We ran r²SCAN on a Se dopant on an O site (site 3 of 4) in VBa2O4 (P21/c) (1 out of 16) and found that its ΔE_sub is 3.0 eV.
When an As dopant on a C site in Y2CBr2 (R-3m) (1 out of 7) is calculated with PET-OMat-S+D3(BJ) (machine-learned potential), the ΔE_sub is -1.8 eV.